First-principles data

DFT-HSE06 run on beta-elemental tin, under uniaxial strain of +0.5% in the [001] direction finished: theoretical electronic band gap = 0.0 eV; vs experimental value: unstrained Sn (I41/amd): band gap = 0 eV (a metal, no gap)